First-principles data

Calculations on the O atom (of those within 4 Å) whose 1s level changes most at an O vacancy (charge 0) in In-Ga-O in the amorphous phase (In:Ga at. ratio 1:2) with r²SCAN with a full core hole (remark: such values missed their lab check; a learned potential made the glass; some sites may ionize in a larger cell; some sites include a lasting rearrangement of the glass) yield a defect-induced shift of the O K-edge XANES centroid for the same atom (mean of 33 sites) of -0.04 eV, a ΔE_centroid (O K-edge XAS, same atom with defect minus without, min over 33 sites) of -0.50 eV, a change in centroid energy of an atom's O K-edge absorption on introducing the defect, highest of 33 sites of 0.45 eV, an O K-edge NEXAFS centroid shift scatter (1σ, N = 33 sites) of 0.24 eV, an O K-edge XANES centre-of-gravity shift relative to the defect-free host at the same atom, averaged over the 4 sites coordinated by 3 Ga of -0.04 eV and an O K-edge absorption centroid shift relative to the same atom without the defect, averaged over the 9 sites coordinated by 2 In and 1 Ga of 0.08 eV.
With r²SCAN with a full core hole, we obtain for the O atom (of those within 4 Å) whose 1s level changes most at an O vacancy (charge 0) in In-Ga-O in the amorphous phase (In:Ga at. ratio 3:1) (remark: such values missed their lab check; a learned potential made the glass; some sites may ionize in a larger cell; some sites aren't minima in HSE06; some sites include a lasting rearrangement of the glass) an O K-edge absorption centroid shift relative to the same atom without the defect, averaged over the 3 sites coordinated by 3 In and 1 Ga of -0.05 eV, an O K-edge XANES centre-of-gravity shift relative to the defect-free host at the same atom, averaged over the 5 sites coordinated by 4 In of -0.12 eV and an O K-edge absorption centroid shift relative to the same atom without the defect, averaged over the 3 sites coordinated by 1 In and 2 Ga of 0.01 eV.